Simulation summary

Calculations on a F-for-O substitution paired with a Ba-for-Hf substitution in monoclinic HfO2 (3-coordinate O site, mean O–Hf bond length 2.08 Å, spin-only moments 0 μB (charge +1) and 1 μB (charge 0)) with DFT-HSE06 (remark: one charge is never the lowest (negative U); the host also self-traps holes; from an extrapolated curve; such barriers missed their lab check, and real ones can be far lower) yield a Marcus hole-capture barrier, q = 0 of 0.25 eV.

Calculations on the etch step (*O)SiF3 + CF2(g) → SiF3-CF2-*O (CF2 inserting into the Si-O back bond; once the site has reacted with 2 HF) on amorphous SiO2 with a surface F coverage of 4.1 nm⁻² (reactive Si starting with F, F, F, O neighbours at 1.56, 1.57, 1.57, 1.60 Å, losing its 1.60 Å bond, 1.45 nm² simulation cell) with r2SCAN+rVV10 (remark: one patch of a glass that a learned potential made; one site of one small amorphous model; the surface is metastable, as it has a lower form) yield a μ⊥(products adsorbed) − μ⊥(initial surface) per cell, positive toward the vacuum of 0.03 e Å.

Calculations on Pd at an interstitial site in monoclinic ZrO2 (at the lowest point of the migration energy curve) with DFT-HSE06 (remark: not checked against measurements) yield a charge-state +2 relaxation volume, Fermi level pinned to the valence band edge of 10.7 Å^3 and a relaxation volume in charge state +2 with the Fermi level at the conduction band minimum of 9.6 Å^3.

With PBE0-D3(BJ)//ωB97X-D3(BJ), we obtain for the gas-phase protolysis Pt(CH3)3Cp + CH3SH → Pt(CH3S)(CH3)2Cp + CH4 (remark: the same calculation in ωB97M-V missed its lab check on transition metals' reaction enthalpies) a heat of reaction ΔH at 298 K of -72.5 kJ/mol.